## the aqueous cleavage of the Si-Ge bond of SiH2(GeH3)-GeH3 (a cluster model of SiGe) by HF with HCl, 3 further explicit waters, etchant at 1 mol/L, its parts already together, direct path with no adduct
r2SCAN-D4/SMD//B3LYP-D4 results
remark: this method missed its lab check
free energy of the pre-reaction complex with respect to the isolated reactants at 25 °C: 34.5 kJ/mol
Gibbs free energy of the transition state (Si–F formation, Si–Ge cleavage, 3 H transfers) relative to the separated reactants at 25 °C: 116.6 kJ/mol
ΔG(separated reactants → product complex) at 25 °C: -29.1 kJ/mol

## Ru(0001) (clean surface), reaction Ru(dmbd)(CO)3 → C9H9O3Ru* + H* (by C-H scission; Ru(dmbd)(CO)3 = tricarbonyl(2,3-dimethylbutadiene)ruthenium) at a full inhibitor layer of butylphosphonic acid (bound by BuPO3H2 → PC4H10O3* + ½ H2; 5.7 per nm²), surface cell area 1.57 nm², p = 10 Pa
transition-state theory on r2SCAN+rVV10 results
remark: not checked against measurements; a structure isn't fully relaxed; a surface atom is drawn up, over an unknown barrier; from a constrained structure, not a true saddle; the final products' energy is unknown; the reference layer relaxed to a lower form; with estimated vibrations
log10 of the net rate per site in s⁻¹ at 150 °C, for this reaction in the absence of competing ones: -95.9
log10 of the net rate per site in s⁻¹ at 250 °C, for this reaction in the absence of competing ones: -78.1
log10 of the net rate per site in s⁻¹ at 350 °C, for this reaction in the absence of competing ones: -66.0

## 3R-stacked bilayer WSe₂ (AbA BcB), 4 GPa out-of-plane compression, bottom-to-top site notation, anions capitalized
optB86b-vdW results
remark: not checked against measurements
dipole potential step (upper vacuum relative to lower vacuum): -97.0 mV
in-plane rigid-layer mode frequency: 23.3 cm-1
ω_LBM (rigid layers): 40.8 cm-1
splitting between the two highest valence bands at K: 118 meV
V_top − V_bottom (mean electrostatic potential at each layer's atoms): -93.5 mV

## rutile titanium dioxide [P4₂/mnm, no. 136], Al atom occupying a Ti lattice site (AlTi), charge +1, spin 1, about Cs symmetry, nucleus: O with 3 Ti at 1.92 to 2.04 Å, 2.75 Å from the atom with the most spin, mean of 2 alike
r2SCAN on HSE06 geometries results
quadrupolar coupling constant χ of oxygen-17: -1.45 MHz
spin-up minus spin-down electron count in the atom's Voronoi cell: 0.062 electrons

## Gd,Nb co-doped antipolar orthorhombic Pbca ZrO₂ with 3.12% Gd and 3.12% Nb on the cation sites, fully relaxed Zr₃₀GdNbO₆₄ supercell, one special quasi-random structure
r2SCAN+rVV10 results
mean q_B(Gd): 2.21 e
mean q_B(Zr): 2.69 e
mean q_B(Nb): 2.88 e
mean q_B(O): -1.34 e

## InGaZnO₄ with an amorphous structure, Ga atom (bonded to 4 O; 3.77 Å from the defect) at an O vacancy holding one H (charge -1; as H on metal; the missing O was bonded to 3 In and 1 Zn; nearest metals Zn at 1.6 Å, In at 1.9 Å, In at 2.4 Å, In at 2.4 Å and Ga at 3.5 Å)
r²SCAN results
remark: such values missed their lab check; a learned potential made the glass; metals trap two of the electrons, and in HSE06 such forms are almost never as stable as charge +1
quadrupole interaction constant C_Q of the ⁷¹Ga nucleus: 10.2 MHz
quadrupolar asymmetry parameter η_Q: 0.69

## amorphous SiO₂ with 4.1×10¹⁴ OH/cm², Mo(C6H6)2 adsorbed on a full inhibitor layer of acetic acid (bound by AcOH + OH* → C2H3O2* + H2O; 3.4 per nm²), A = 1.45 nm² per cell
r2SCAN+rVV10 results
remark: not checked against measurements; a structure isn't fully relaxed; one patch of a glass that a learned potential made; the slab has a lower form
non-dissociative adsorption energy (negative if bound): -0.70 eV

## pre-reaction complex of the gas-phase reaction HfCl₄ + Si(O)(OSiH₃)₂ → Hf(OSiCl(OSiH₃)₂)Cl₃, singlet; second reactant: a molecular model of a silanone, which is an Si=O; surface modeled: silica
PW6B95-D3(BJ)//ωB97X-D3(BJ) results
remark: not checked against measurements
ΔH(298 K) relative to separated reactants: -103.8 kJ/mol

## rock-salt magnesium oxide, Er atom occupying a Mg lattice site (ErMg)
HSE06 + a hydrogenic model with r2SCAN's band mass results
remark: the host's gap may be too narrow; this method missed its lab check; 4f levels left out
transition level ε(+/0) measured from the VBM: 6.49 eV
transition level ε(+/0) measured down from the CBM: 0.05 eV

## Al3Sc [Pm-3m], interstitial P
PBEsol + defect scattering theory results
remark: not checked against measurements; a host atom left its site as it relaxed
residual resistivity per atomic percent in the dilute limit: 16.2 μΩ cm per at.%

## Sb adatom on free-standing single-layer hexagonal BN with a four-atom vacancy (one N plus its three nearest neighbours) whose 6 rim atoms are singly H-terminated
rev-vdW-DF2 on r2SCAN+rVV10 geometries results
remark: not checked against measurements; assumes that the spin changes freely
E_b for penetration through the sheet, from the landing site: 2.21 eV

## titanium monosilicide [Pnma, no. 62], V_Si–F complex, relative to the defect-free crystal, F adjacent to 3 Ti, HF as F source and H₂ as by-product, pure Si as reservoir for the removed Si
PBEsol on rescaled r2SCAN geometries results
remark: not checked against measurements
heat of solution without zero-point correction: 1.96 eV
E_sol incl. r2SCAN ZPE: 1.90 eV

## regular Al-O bond near the interface of amorphous Al2O3 on β-Ga2O3(-201), 1.7 Å into the amorphous Al2O3 from interface 1, total charge 0, reaction: among the atoms of Al-O + H2, a step that breaks Al-O and forms Al-H
RPBE + transition-state theory with a kT/h prefactor results
remark: one path at one site in one model; a more direct path may be much lower; an end point may not be fully relaxed; not checked against measurements
common logarithm of the zero-point-corrected back-reaction rate in s⁻¹ at 125 °C: 10.3
common logarithm of the zero-point-corrected back-reaction rate in s⁻¹ at 400 °C: 11.6

## gas-phase ion-pair formation e⁻ + Si(nPr)Cl2 → Si(nPr)Cl⁺ + Cl⁻ + e⁻
r2SCAN-D4//ωB97X-D3(BJ) results
remark: not checked against measurements
reaction threshold energy from thermochemistry at 0 K: 8.01 eV

## a Ga dangling bond (backed by three N) near the interface of SiO2 on GaN(1-100), 0.6 Å into the GaN from interface 1
HSE results
remark: one site in one model; this method failed its lab check on Si and SiC
trap energy E_T − E_V for the +1/0 transition, with respect to the GaN valence band: 2.85 eV

## O₃ adsorbed on H-terminated Ge(100)-(2×1) with one H per dimer atom, coverage 0.78 × 10¹⁴ cm⁻², molecular state
r2SCAN+rVV10 results
remark: at best metastable, as a reacted form is lower in r2SCAN+rVV10; a bond of the surface opens
net atoms-in-molecules (Bader) charge on the adsorbate: -1.32 e
vacuum level shift upon adsorption: 0.52 eV

## B2 Co2 Y1 [I4/mmm, no. 139]
LAK results
remark: not checked against measurements
ballistic conductance per unit area across the (001) plane: 0.664 ×10¹⁵ S/m²
ballistic conductance per unit area across the (100) plane: 0.443 ×10¹⁵ S/m²
ballistic conductance per unit area across the (110) plane: 0.490 ×10¹⁵ S/m²
ballistic conductance per unit area across the (101) plane: 0.489 ×10¹⁵ S/m²
ballistic conductance per unit area across the (111) plane: 0.496 ×10¹⁵ S/m²
mean ballistic G/A, averaged over all planes: 0.529 ×10¹⁵ S/m²

## adsorbed H atom on Ni/Si-terminated NiSi(111) in the presence of preadsorbed Si (13.0 atoms nm⁻²), in-plane cell area 1.16 nm²
rev-vdW-DF2 results
nearest surface Si distance from adsorbate H: 1.51 Å

## free-standing Hf₀.₅Zr₀.₅O₂ slab (parent phase: tetragonal P42/nmc, orientation: (101), cation layers: 3), indexed on a 3.6 × 3.6 × 5.2 Å cell, Hf and Zr in alternate planes, in-plane lattice relaxed, with areas as cut, bare
r2SCAN+rVV10 results
remark: this method missed its lab check; the film left that phase as it relaxed, and what it became depends on the search
bulk-referenced out-of-plane strain between cation planes 1 and 2 (labeled from the surface, two-face average): 2.9 %

## isolated Ba⁰–Hg⁰ atom pair, b = 0 trajectory on the lowest electronic state found, as a function of relative translational energy
scalar-relativistic PBE0 results
remark: not checked against measurements
r_min at 1000 eV: 0.785 Å
r_min at 3000 eV: 0.577 Å

## gaseous Ru(CO)(N2)⁺, quartet, cation of: carbonyl(dinitrogen)ruthenium
B2GP-PLYP-D3(BJ)//ωB97X-D3(BJ) results
doublet–quartet electronic energy gap (E_D − E_Q): 0.28 eV

## tungsten [Im-3m, no. 229], [111] tensile test at a constant confining pressure of 4 GPa, other stresses relaxed, stress and strain measured from the hydrostatically compressed state
GGA-PBEsol results
true stress at 15% tensile strain: 35.0 GPa
true stress at 17.5% tensile strain: 38.6 GPa
true stress at 20% tensile strain: 41.3 GPa
true stress at 22.5% tensile strain: 43.2 GPa
true stress at 25% tensile strain: 43.5 GPa
true stress at 27.5% tensile strain: 42.3 GPa

## initially bare CoSi2(111), ending in a Si-Co-Si trilayer, after adsorbing 8.2 H per nm², surface area of 1.10 nm² per cell
rev-vdW-DF2//r2SCAN+rVV10 results
work function: 4.41 eV
work function change relative to the unmodified surface: -0.89 eV

## gas-phase reaction SeMe(OtBu) → SeMe + OtBu
PBE0-D3(BJ) results
remark: not checked against measurements
bond dissociation enthalpy, ΔH_298: 214.7 kJ/mol
reaction entropy at a temperature of 298 K and a pressure of 1 bar: 169 J/(mol K)

## rhombohedral antimony(III) telluride [R-3m, no. 166], interstitial Mo (Moᵢ), Δμ_i = 0 for all elements, relative to the elemental phases
rev-vdW-DF2 with HSE06 band edges results
remark: an unsure finite-size correction; a lower state may be missing; not checked against measurements
defect formation energy with E_F halfway between the VBM and CBM: 1.96 eV
equilibrium charge state for a mid-gap Fermi level: 0.00 e

## Si(110) surface with all other surface sites capped by H, reaction CH3* + H* → CH4(g) (recombinative desorption) at two bonded surface atoms (Ge-CH3 and Ge-H), A = 1.25 nm² per surface cell
r2SCAN+rVV10 results
remark: not checked against measurements
reaction energy with products at infinite separation: 1.09 eV
energy of reaction to the adsorbed products (desorption not included): 0.93 eV
desorption energy of the volatile product: 0.16 eV

## bond scission in a free Ni(PF₃)₂ molecule to form Ni(PF₃) and PF₃
PBE0-D3(BJ)//ωB97X-D3(BJ) results
remark: not checked against measurements
bond dissociation energy at 0 K: 1.68 eV

## rutile germania [P4₂/mnm, no. 136], interstitial Cr (Crᵢ)
r²SCAN results
QTAIM charge of the Cr atom with the defect in the +3 charge state: 1.79 e
QTAIM charge of the Cr atom with the defect in the +2 charge state: 1.60 e

## monoclinic P21/c Hf₀.₅Zr₀.₅O₂, ε_xx = ε_yy = 0% referred to the polar phase's (001) plane, this phase's own lowest-energy orientation, one SQS realization, Hf₁₆Zr₁₆O₆₄
GGA-PBEsol results
remark: not checked against measurements
mean static dielectric constant at fixed strain: 19.4
zero-frequency out-of-plane permittivity, strain-clamped, with the long axis along the film normal and an in-plane twofold axis: 16.1
orientationally averaged ε_∞: 5.16
lowest principal clamped static permittivity ε^S: 15.8
median principal value of the static relative permittivity tensor, constant strain: 20.7
largest principal static dielectric constant at fixed strain: 21.8

## C₂H₄(ads) on bare monoclinic-phase ZrO₂(-111), coverage 0.75 × 10¹⁴ cm⁻², molecular state
r2SCAN+rVV10 results
surface deformation energy: 0.06 eV
adsorbate distortion energy: 0.01 eV
adsorbate-surface interaction energy E_int at the adsorbed geometry: -0.69 eV
change in nonlocal dispersion energy on adsorption: -0.21 eV
ΔZPE_ads: 0.06 eV
highest-frequency harmonic mode of the adsorbate: 3222 cm-1

## amorphous multicomponent oxide with In, Ga and Zn cations in a mole ratio of 1:4:1, Ga atom (bonded to 4 O; 3.90 Å from the defect) (the higher in coupling of 2 such) at an O vacancy holding one H (charge -1; as H on metal; the missing O was bonded to 3 Ga; nearest metals Ga at 1.5 Å, Ga at 1.6 Å, Ga at 2.1 Å, Ga at 2.7 Å and Ga at 3.4 Å)
LAK on r2SCAN geometries results
remark: such values missed their lab check; a learned potential made the glass; metals trap two of the electrons, and in HSE06 such forms are almost never as stable as charge +1
quadrupole interaction constant C_Q of the ⁷¹Ga nucleus: 23.2 MHz

## wurtzite AlN containing 33.3 at.% lanthanum relative to total cations, (0001) monodomain film, in-plane biaxial strain +2%, a single quasi-random Al₃₂La₁₆N₄₈ configuration
LDA results
remark: not checked against measurements
C11: 182 GPa
C12: 103 GPa
C13: 102 GPa
C33: 223 GPa
C44: 47 GPa